Calculated properties

At the PBE+D3(BJ) level, NbS2Cl2 (C2/m) (-2.4% uniaxial strain along [100]) shows an energy difference ΔE with respect to the unstrained lattice of 3.168 meV per atom and a uniaxial stress (tension positive) of -1.707 GPa.

At the rVV10 level, monoclinic ZrPdS$_{4}$ (No. 10) (under biaxial strain of +2.4% in the (100) plane, other dimensions fixed) shows an energy difference ΔE with respect to the unstrained lattice of 10.45 meV per atom and a direction-averaged in-plane stress σ$_{ip}$ (positive for tension) of 3.180 GPa.

At the MACE-MPA-0 (machine-learned potential) level, orthorhombic ScInN$_{2}$ (No. 25) (under biaxial strain of +1.5% in the (001) plane, other dimensions fixed) shows an energy difference ΔE with respect to the unstrained lattice of 7.130 meV per atom and a direction-averaged in-plane stress σ$_{ip}$ (positive for tension) of 6.012 GPa.

According to PET-MAD-S 1.6+D3(BJ) (machine-learned potential), B6O (R-3m) (-0.8% uniaxial strain along [1-100]) has an energy difference ΔE with respect to the unstrained lattice of 0.669 meV per atom and a uniaxial stress (tension positive) of -3.946 GPa.

At the DFT (LDA) level, Hg2Cd2S3Se (P3m1) (-1.5% biaxial strain in the (11-20) plane, other dimensions held) shows an energy difference ΔE with respect to the unstrained lattice of 5.063 meV per atom and a direction-averaged in-plane stress σ$_{ip}$ (positive for tension) of -2.184 GPa.

According to GFN1-xTB (tight binding), trigonal Ga$_{2}$PAs (No. 156) ((10$\bar{1}$0)-plane biaxial strain: -2%) has an energy difference ΔE with respect to the unstrained lattice of 7.664 meV per atom and a direction-averaged in-plane stress σ$_{ip}$ (positive for tension) of -2.712 GPa.

At the rigid-ion Morse (force field) level, Mg2TiGeO6 (R3) (+1.6% uniaxial strain along [0001]) shows an energy difference ΔE with respect to the unstrained lattice of 2.033 meV per atom and a uniaxial stress (tension positive) of 3.970 GPa.

At the EAM (force field) level, hexagonal CoAg$_{3}$ (No. 187) ((0001)-plane biaxial strain: +2%) shows an energy difference ΔE with respect to the unstrained lattice of 7.938 meV per atom and a direction-averaged in-plane stress σ$_{ip}$ (positive for tension) of 3.824 GPa.

According to DFT-PBEsol, rhombohedral Ge$_{3}$Si (No. 160) ((11$\bar{2}$0)-plane biaxial strain: -2.4%) has an energy difference ΔE with respect to the unstrained lattice of 14.26 meV per atom and a direction-averaged in-plane stress σ$_{ip}$ (positive for tension) of -4.342 GPa.

According to MACE-MPA-0 (machine-learned potential), trigonal MnSnNP (No. 156) (-1% axial strain in the [1$\bar{1}$00] direction) has an energy difference ΔE with respect to the unstrained lattice of 0.251 meV per atom and a uniaxial stress (tension positive) of -0.490 GPa.

According to SevenNet-0 (machine-learned potential), fluorite-type CoSi2 (Fm-3m) (-1.5% biaxial strain in the (001) plane) has an energy difference ΔE with respect to the unstrained lattice of 0.476 meV per atom and a direction-averaged in-plane stress σ$_{ip}$ (positive for tension) of -0.480 GPa.

At the PET-OMat-S (machine-learned potential) level, tetragonal VMnAs (No. 129) (under biaxial strain of +2.25% in the (100) plane, other dimensions fixed) shows an energy difference ΔE with respect to the unstrained lattice of 7.910 meV per atom and a direction-averaged in-plane stress σ$_{ip}$ (positive for tension) of 3.851 GPa.